We ran r2SCAN+U on Ba2AlCr2F11 (P32) and found that its calculated direct band gap is 2.85 eV.
When SmRhGe3 (I4mm) (double counting: fixed, bands: pbesol, kelvin: 600) is calculated with PBEsol+DMFT at 600 K with a fixed double counting, paramagnetic (remark: 4f levels left out; 4f moments left out), the paramagnetic DMFT band gap is 0.0 eV, the correlation-induced mass enhancement calculated with DMFT is 1.03, the Sommerfeld coefficient γ per formula unit from DMFT is 3.8 mJ/(mol K²), the long-time local moment from DMFT is 0.02 μ_B and the instantaneous local moment (DFT+DMFT) is 1.167 μ_B.